Calculated properties

* rhombohedral GeTi₃O₈ in R3m: AM05 volume 23.5 Å³/atom
* rhombohedral AgCu₂Al in R-3m, P = 16 GPa: EAM (force field) volume 12.8 Å³/atom
* hexagonal BaAlPb in P-6m2: PBEsol volume 32.5 Å³/atom
* AgIn in R-3m, +2% biaxial strain in the (0001) plane: PET-MAD-S 1.6 (machine-learned potential) volume 21.0 Å³/atom